{"compound": "cobalt monosilicide", "space_group": "P213", "system": "substrate-free layer, 2.41 nm thick, parallel to the (100) plane, 44 atomic layers thick, both Co/Si surface layers 0.87 Å above the subsurface Co/Si layer as cut", "method": "DFT-r2SCAN", "remark": "magnetic here, unlike the bulk, perhaps spuriously; functionals differ widely on its moments", "density of states at the Fermi level [states/(eV atom)]": 0.209}
{"compound": "molybdenum phosphide", "space_group": "P-6m2", "system": "freestanding [2-1-10]-oriented nanowire, 0.83 nm in diameter,, 12-atom Mo6P6 repeat unit", "method": "DFT-r2SCAN", "remark": "magnetic here, unlike the bulk, perhaps spuriously; functionals differ widely on its moments", "density of states at the Fermi level [states/(eV atom)]": 0.491}
{"compound": "nickel monosilicide", "space_group": "Pnma", "system": "substrate-free layer, 0.84 nm thick, parallel to the (001) plane, atomic layers: 12, termination: Si on Ni (both surfaces), as-cut outer layer spacing: 0.59 Å, adsorbate: O (ordered, top surface), coverage: 5.9 atoms/nm²", "method": "RPBE on rescaled r²SCAN geometries", "density of states at the Fermi level (per atom of the conductor) [states/(eV atom)]": 0.402}
{"compound": "AlIr", "space_group": "Pm-3m", "system": "substrate-free layer, 4.02 nm thick, parallel to the (110) plane, number of atomic layers N = 19", "method": "RPBE on rescaled r²SCAN geometries", "density of states at the Fermi level [states/(eV atom)]": 0.227}